Calculated properties

ZrTa3Re4 (No. 229), metal: Zn
functional: DFT-r2SCAN
reduction potential vs. Zn: 0.24 V
Zn capacity of the first reduction step: 16 mAh/g